When the reaction BCl3 → BCl2* + Cl* (opening one of the surface's Si-Si bonds) on Cl-terminated Si(100)-(2×1), one Cl per surface dimer atom (lateral cell area: 1.18 nm²) is calculated with r2SCAN+rVV10, the B–Si separation at the saddle point for the bond that forms is 2.18 angstrom, the Cl–Si separation at the saddle point for the bond that forms is 2.79 angstrom, the B–Cl separation at the saddle point for the bond that breaks is 1.84 angstrom, the interatomic Si–Si distance at the TS for a bond that breaks is 2.96 angstrom, the lower bound on the imaginary frequency of the transition state is 115 cm^-1 and the ZPE correction to E_TS (reference: separated reactants) is -0.01 eV. When the reaction BH3(g) + H* → BH2* + H2(g) (exchange with a surface group; the two bonds swap partners) at a surface Si atom on Si(001)-(2×1):H with a single C atom directly beneath the reaction site (2.36 nm² slab cell) is calculated with r2SCAN+rVV10 (remark: the saddle covers only a later part of the step; the saddle may be that of another motion), the R(B-Si) in the transition-state geometry, new bond is 1.95 angstrom, the d(H–H) at the TS (bond formed) is 0.75 angstrom, the R(B-H) in the transition-state geometry, bond broken is 2.58 angstrom, the R(Si-H) in the transition-state geometry, bond broken is 3.42 angstrom and the lower bound on the imaginary frequency of the transition state is 61 cm^-1.